First-principles data

At the GGA-PBEsol level, Mg6SSeTe4 (P3m1) shows a formation energy of -1.0 eV per atom. At the HSE06 hybrid DFT level, WIr$_2$Co (Ama2) shows a formation energy of -0.1 eV per atom. According to GGA-PBEsol, BaNpO$_3$ (Pm-3m) has a formation energy of -2.9 eV per atom. According to rev-vdW-DF2, WTa$_3$S$_7$Te (Pm) has a formation energy of -1.0 eV per atom. At the GGA-PBEsol level, TiPd$_5$Si (P4/mmm) shows a formation energy of -0.7 eV per atom. According to HSE06 hybrid DFT, LaPt$_{12}$B$_6$ (R-3m) has a formation energy of -0.4 eV per atom. According to DFT-LDA, MgFe$_2$B$_2$ (I4/mmm) (remark: not the ground state) has a formation energy of -0.3 eV per atom. At the PET-MAD-S 1.6 (machine-learned potential) level, PbWSSe$_3$ (Pm) (remark: doubtful: it includes the strain energy of another functional's geometry) shows a formation energy of -0.4 eV per atom. At the r2SCAN meta-GGA level, Cu$_2$HgSnS$_3$Se (Cm) shows a formation energy of -0.4 eV per atom. According to DFT-LDA, VTaCTe2 (P3m1) (remark: doubtful: it includes the strain energy of another functional's geometry) has a formation energy of -0.5 eV per atom. According to vdW-DF-cx, LaYAl2 (Amm2) (remark: doubtful: it includes the strain energy of another functional's geometry) has a formation energy of -0.4 eV per atom. According to GGA-PBEsol, MnFe$_2$CoNi (Fmm2) has a formation energy of 0.1 eV per atom. At the rev-vdW-DF2 level, Nb$_2$Al (I4/mmm) (remark: doubtful: it includes the strain energy of another functional's geometry) shows a formation energy of -0.2 eV per atom. According to r2SCAN meta-GGA, Ge$_2$MgS$_2$Te (P-3m1) has a formation energy of -0.5 eV per atom. According to GGA-PBEsol, Cu4CdHgI8 (Amm2) has a formation energy of -0.4 eV per atom. According to PET-OMat-S (machine-learned potential), Al$_3$In$_3$N$_3$P$_2$As (P1) has a formation energy of -0.4 eV per atom. According to HSE06 hybrid DFT, K$_2$TeCl$_4$I$_2$ (I4/m) has a formation energy of -1.2 eV per atom. According to r²SCAN+rVV10, Pb$_3$Hg$_3$S$_4$Te$_2$ (P3m1) has a formation energy of -0.3 eV per atom. According to RPA@r²SCAN, NaZnP (P-6m2) has a formation energy of -0.5 eV per atom. At the TM level, Ti$_8$AgPdZn$_2$ (I4/mmm) (remark: doubtful: it includes the strain energy of another functional's geometry) shows a formation energy of -0.2 eV per atom. At the MACE-MPA-0 (machine-learned potential) level, ordered Na$_{0.5}$Li$_{0.5}$In$_{0.5}$Ga$_{0.5}$S$_2$ (P1) shows a formation energy of -0.9 eV per atom. At the BLYP level, Sr$_2$InBi$_5$ (I4/mmm) (started as I4/mmm) shows a formation energy of -0.4 eV per atom. According to PET-OMat-S (machine-learned potential), SiSbTe3 (P1) (remark: doubtful: it includes the strain energy of another functional's geometry) has a formation energy of 0.0 eV per atom. At the RPA@PBEsol level, Y$_2$PdAg (Fm-3m) (remark: doubtful: it includes the strain energy of another functional's geometry) shows a formation energy of -0.6 eV per atom. According to BLYP, MnCoF$_6$ (R-3) (remark: not the ground state; doubtful: it includes the strain energy of another functional's geometry) has a formation energy of -2.2 eV per atom. At the r2SCAN meta-GGA level, HfCrIr$_6$ (P4/mmm) shows a formation energy of -0.5 eV per atom. At the MS-PBEl level, Ba$_2$BiSb$_3$O$_8$ (Cm) (remark: doubtful: it includes the strain energy of another functional's geometry) shows a formation energy of -1.8 eV per atom. At the rVV10 level, Sn$_2$GeZnO$_4$ (Pm) shows a formation energy of -1.3 eV per atom. At the GGA-PBEsol level, YPdMn (Pmma) (remark: not the ground state; doubtful: a missing or small moment may come from starting with too little spin, or none) shows a formation energy of -0.2 eV per atom. According to r²SCAN+D3(BJ), InAlTeSe$_2$ (Cm) has a formation energy of -0.7 eV per atom. At the PET-OMat-S (machine-learned potential) level, Pt$_3$Cu$_5$ (I-4m2) shows a formation energy of -0.1 eV per atom. At the GGA-PBEsol level, Sr3Cr2C8 (R-3m) shows a formation energy of 0.6 eV per atom.